Computed values

compound & space group & case & functional & remark & E(α = 1 μm⁻¹) with SOC [eV] \\
\hline
KSbBr₄ & Pnna, No. 52 & gap: HSE06, wavelength: 589, thickness: 500 & r2SCAN with spin-orbit coupling, by independent particles and with the shift to HSE06's gap, where absorption reaches 1 per μm & - & 3.46 \\
PtAs₂ & Pa3̄, No. 205 & gap: HSE06, wavelength: 589, thickness: 500 & PBE with spin-orbit coupling, by independent particles and with the shift to HSE06's gap, where absorption reaches 1 per μm & by direct transitions alone, 0.77 eV above the indirect gap & 1.41 \\